Computed values

HISS gives triclinic Sr4Ru2CoNiSi4 in P1, no. 1 a calculated band-gap energy of 0.0 eV.
DFT (r2SCAN) predicts that orthorhombic Nb15Co in Cmmm, no. 65 has a calculated band-gap energy of 0.0 eV.
vdW-DF-cx gives orthorhombic CaMgTa4O10 in Amm2, no. 38 a calculated band-gap energy of 0.2 eV.
DSH predicts that orthorhombic Cs3NbO2S2 in Imm2, no. 44 has a calculated band-gap energy of 5.5 eV.
hybrid DFT (HSE06) predicts that orthorhombic YNiLi in Pmma, no. 51 (same cell size and shape as YNiCu) has a calculated band-gap energy of 0.0 eV.
DFT (r2SCAN) predicts that orthorhombic BaCu3O4 in Cmmm, no. 65 (ε_[100] = -1.5%, uniaxial) (remark: doubtful: the run may have ended in a false, metastable or unconverged electronic or spin state) has a calculated band-gap energy of 0.0 eV.
PBEsol+DMFT predicts that SnVS2Se2 in P-3m1 has a calculated band-gap energy of 0.0 eV.
DFT (r2SCAN) gives Pd2Zn3 in P-3m1 (+1% biaxial strain in the (0001) plane) a calculated band-gap energy of 0.0 eV.
PBEsol+DMFT gives trigonal Ti2SnSe6 in P-31m, no. 162 (under 1 GPa pressure) a calculated band-gap energy of 0.0 eV.
hybrid DFT (HSE06) gives monoclinic Sr2CaGa2As4 in C2/m, no. 12 (-2.4% (001) biaxial strain) a calculated band-gap energy of 0.5 eV.
hybrid DFT (HSE06) gives CdInSbS in R3m a calculated band-gap energy of 0.3 eV.
HSE03 gives orthorhombic CoPt5 in Amm2, no. 38 a calculated band-gap energy of 0.0 eV.